* trigonal TiMoS2Te2 (P3m1), +4.5% shear strain between [11-20] and [0001]: HSE06+D3(BJ) energy relative to the unstrained cell 2.337 meV/atom, shear stress 0.715 GPa
* TeSe2 (R-3m), +0.5% uniaxial strain along [1-100]: r2SCAN+D3(BJ) energy relative to the unstrained cell 0.137 meV/atom, uniaxial stress, positive in tension 0.352 GPa
* tetragonal GaAl4N2P3 (I-4m2), -1.6% biaxial strain in the (001) plane: DFT (PBEsol) energy relative to the unstrained cell 4.021 meV/atom, mean in-plane stress, positive in tension -2.594 GPa
* Sr6AlFeO2 (Fm-3m), -1.5% uniaxial strain along [111], other dimensions held: MACE-MPA-0 (machine-learned potential) energy relative to the unstrained cell 1.582 meV/atom, uniaxial stress, positive in tension -1.204 GPa
* pyrophyllite dehydroxylate (Al2Si4O11), +1.5% uniaxial strain along [010]: rVV10 energy relative to the unstrained cell 1.433 meV/atom, uniaxial stress, positive in tension 2.364 GPa
* K2HfTeO6 (Fm-3m), +2.4% uniaxial strain along [001]: r2SCAN-L energy relative to the unstrained cell 7.143 meV/atom, uniaxial stress, positive in tension 7.529 GPa
* tetragonal MgScNO (P4/mmm), -1.2% uniaxial strain along [001]: DFT (PBEsol) energy relative to the unstrained cell 1.606 meV/atom, uniaxial stress, positive in tension -3.938 GPa
* rhombohedral Sc2CF2 (R-3m), +2.25% biaxial strain in the (0001) plane: r2SCAN+D3(BJ) energy relative to the unstrained cell 12.52 meV/atom, mean in-plane stress, positive in tension 6.680 GPa
* rhombohedral InAl4PAs4 (R3m), +1.5% uniaxial strain along [0001]: DFT (PBEsol) energy relative to the unstrained cell 1.970 meV/atom, uniaxial stress, positive in tension 1.808 GPa
* monoclinic Rb2PbCd2Se4 (C2/m), +1% uniaxial strain along [010]: DFT (r2SCAN) energy relative to the unstrained cell 0.420 meV/atom, uniaxial stress, positive in tension 0.426 GPa
* beta-HgS (F-43m), +3.6% shear strain between [110] and [001]: Stillinger-Weber (force field) energy relative to the unstrained cell 3.018 meV/atom, shear stress 1.070 GPa
* monoclinic Li2AlIrO4 (P2/m), -2% biaxial strain in the (100) plane: DFT (r2SCAN) energy relative to the unstrained cell 9.718 meV/atom, mean in-plane stress, positive in tension -8.889 GPa
* In4AlPAs4 (Imm2), +3% uniaxial strain along [100], other dimensions held: PET-OMAD-S (machine-learned potential) energy relative to the unstrained cell 7.193 meV/atom, uniaxial stress, positive in tension 2.829 GPa
* InAlPAs (Pmm2), +0.75% uniaxial strain along [001]: rMS-RPBEl energy relative to the unstrained cell 0.294 meV/atom, uniaxial stress, positive in tension 0.490 GPa
* monoclinic Cu2CdSnS2Se2 (C2), +1.5% biaxial strain in the (001) plane: PET-OMAD-S (machine-learned potential) energy relative to the unstrained cell 2.499 meV/atom, mean in-plane stress, positive in tension 1.174 GPa
* stannite copper cadmium germanium selenide (I-42m), -3.6% biaxial strain in the (001) plane: DFT (PBEsol) energy relative to the unstrained cell 13.68 meV/atom, mean in-plane stress, positive in tension -2.770 GPa
* SnSi2 (P3m1), +3.6% biaxial strain in the (0001) plane, other dimensions held: SevenNet-0 (machine-learned potential) energy relative to the unstrained cell 23.92 meV/atom, mean in-plane stress, positive in tension 3.930 GPa
* orthorhombic ordered Sc0.75Ga0.25N (Cmmm), -1.5% biaxial strain in the (010) plane, other dimensions held: DFT (r2SCAN) energy relative to the unstrained cell 8.805 meV/atom, mean in-plane stress, positive in tension -8.677 GPa
* CaBi2O6 (P-31m), +1% biaxial strain in the (0001) plane, other dimensions held: BLYP+D3(BJ) (remark: doubtful: it relaxed to a cell whose proportions differ from the given one's by over 8%) energy relative to the unstrained cell 2.407 meV/atom, mean in-plane stress, positive in tension 2.469 GPa
* orthorhombic ordered Ga0.5Al0.5N (Pmmn), +1.5% shear strain between [010] and [001]: DFT (PBEsol) energy relative to the unstrained cell 1.593 meV/atom, shear stress 3.840 GPa
* AlPS4 (I-4), +1.5% biaxial strain in the (001) plane: OFR2 energy relative to the unstrained cell 0.496 meV/atom, mean in-plane stress, positive in tension 0.319 GPa
* kesterite Cu2ZnGeS4 (I-4), -1.5% biaxial strain in the (110) plane: rev-vdW-DF2 energy relative to the unstrained cell 3.816 meV/atom, mean in-plane stress, positive in tension -2.070 GPa
* cubic ordered Sn0.5Ge0.5 (F-43m), +4.5% biaxial strain in the (001) plane: PET-OMat-S (machine-learned potential) energy relative to the unstrained cell 22.93 meV/atom, mean in-plane stress, positive in tension 2.752 GPa
* YAP (yttrium monoaluminate), +2.4% uniaxial strain along [100]: r2SCAN+D3(BJ) energy relative to the unstrained cell 4.378 meV/atom, uniaxial stress, positive in tension 5.760 GPa